{"formula": "methylated a-SiO2 representing SiOCH, with surface densities of 2.8 nm⁻² for Si-CH3 and 1.4 nm⁻² for OH", "case": "reaction Ru(chd)(CO)3 → Ru(chd)(CO)2* + CO (Ru(chd)(CO)3 = tricarbonyl(1,3-cyclohexadiene)ruthenium) at a full inhibitor layer of bis(dimethylamino)dimethylsilane (bound by SiMe2(NMe2)2 + H* → SiC4H12N* + C2H7N; 0.7 per nm²), surface cell area 1.45 nm², p = 10 Pa", "xc": "transition-state theory on ωB97M-V//r²SCAN+rVV10", "remark": "not checked against measurements; a spectator ligand has slipped on or left its metal; from a constrained structure, not a true saddle; one patch of a glass that a learned potential made; the constraint may raise the top; the slab may have a lower form; the true top may be higher; with estimated vibrations", "log10 of the surface reaction rate constant relative to the adsorbed state, k in s⁻¹, T = 250 °C": -8.1}
{"formula": "β-Si3N4(0001) with surface group densities of 6.0 nm⁻² (OH) and 6.0 nm⁻² (NH)", "case": "reaction O-H* + HfCp2Me2 → O-Hf(C5H5)Me2* + CpH (HfCp2Me2 = bis(cyclopentadienyl)dimethylhafnium), surface cell area 1.50 nm², p = 10 Pa", "xc": "transition-state theory on rev-vdW-DF2//r²SCAN+rVV10", "remark": "this method missed its lab check on sticking probabilities; the slab has a lower form; with estimated vibrations", "log10 of the surface reaction rate constant relative to the adsorbed state, k in s⁻¹, T = 250 °C": -3.0}